{"compound": "CeV2O6(IO3)", "space_group": "Pbcm", "method": "r²SCAN", "magnitude of the Ce spin magnetic moment with spin-orbit coupling [μB]": 0.82}
{"compound": "orthorhombic PtPd2Fe2", "space_group": "Immm", "method": "r²SCAN", "magnitude of the Fe spin magnetic moment with spin-orbit coupling [μB]": 3.37, "magnitude of the Pd spin magnetic moment with spin-orbit coupling [μB]": 0.33, "magnitude of the Pt spin magnetic moment with spin-orbit coupling [μB]": 0.42, "total spin magnetic moment with spin-orbit coupling [μB per formula unit]": 7.54}
{"compound": "Co2V3W(PO4)6", "space_group": "P1", "method": "r²SCAN+U", "magnitude of the Co spin magnetic moment with spin-orbit coupling [μB]": 2.67, "magnitude of the V spin magnetic moment with spin-orbit coupling [μB]": 1.51, "magnitude of the W spin magnetic moment with spin-orbit coupling [μB]": 0.43, "total spin magnetic moment with spin-orbit coupling [μB per formula unit]": 1.04}
{"compound": "orthorhombic UAuBa2S5", "space_group": "Cmc2_1", "method": "r²SCAN+rVV10", "magnitude of the U spin magnetic moment with spin-orbit coupling [μB]": 1.31, "total spin magnetic moment with spin-orbit coupling [μB per formula unit]": 1.23}
{"compound": "orthorhombic IrRhCrMo", "space_group": "Pmmm", "method": "r²SCAN", "magnitude of the Mo spin magnetic moment with spin-orbit coupling [μB]": 0.66, "magnitude of the Cr spin magnetic moment with spin-orbit coupling [μB]": 2.44, "total spin magnetic moment with spin-orbit coupling [μB per formula unit]": 1.58}
{"compound": "monoclinic Pu2PaCs2Se6", "space_group": "C2/m", "method": "r²SCAN+rVV10", "magnitude of the Pa spin magnetic moment with spin-orbit coupling [μB]": 0.85, "magnitude of the Pu spin magnetic moment with spin-orbit coupling [μB]": 4.65}
{"compound": "hexagonal Cm2Cu2I", "space_group": "P-6m2", "method": "r²SCAN+rVV10", "Cm-site μ_spin magnitude (incl. SO coupling) [μB]": 6.73}
{"compound": "trigonal VNpInCl6", "space_group": "P-31c", "method": "r²SCAN+U", "magnitude of the Np spin magnetic moment with spin-orbit coupling [μB]": 3.57, "magnitude of the V spin magnetic moment with spin-orbit coupling [μB]": 2.50}